DFT results

| crystal | symmetry | theory | ΔEf [eV per atom] | observed |
|---|---|---|---|---|
| rhombohedral Ge₃N₄ | R3̄m | HSE06+D3 | -0.1 | Ge3N4 (phase not stated): formation enthalpy = -61.9 kJ/mol (298 K) |
| SbBrF2 | P21/c | r2SCAN+D4 | -1.9 | - |
| tetragonal ordered In₀.₇₅Al₀.₂₅N | I4̄2m | r2SCAN+rVV10 | -0.5 | - |
| monoclinic barium sulfide BaS₂ | C2/c | r2SCAN | -1.7 | - |
| hexagonal scandium vanadium boride ScV₃B₈ | P6/mmm | r2SCAN | -0.8 | - |
| Ga2HfO5 | C2/m | HSE06 | -2.5 | - |
| orthorhombic dysprosium scandium selenide DyScSe₃ | Pnma | r2SCANh | -2.1 | - |
| monoclinic LaAgMgTeO₆ | P2₁ | r2SCAN | -2.1 | - |
| orthorhombic osmium telluride OsTe₂ | Pnnm | r2SCAN+rVV10 | -0.2 | - |
| tetragonal nickel copper silicide NiCuSi₄ | P4/mmm | PBEsol | -0.2 | - |
| trigonal Ho-Zn-In compound Ho₂ZnIn₃ | P3m1 | r2SCAN | -0.5 | - |
| orthorhombic cesium thulium cobalt sulfide CsTmCoS₃ | Cmcm | r2SCAN+rVV10 | -1.6 | - |